## Pd2 cluster on Ir(111), most stable configuration found, no reaction with the surface
RPBE results
remark: the same calculation in r2SCAN+rVV10 missed its lab check; this method wrongly makes the bulk metal magnetic
energy per metal atom referenced to the bulk phase of the metal: 0.11 eV

## As on Ga's site with added H near the interface of Al2O3 on As-terminated In0.5Ga0.5As(001), 2.3 Å beneath the top (001) surface of In0.5Ga0.5As, As-terminated, in contact with Al2O3, interface 1
HSE06 hybrid DFT results
remark: one site in one model
total spin magnetization in charge state +1: 0.00 μB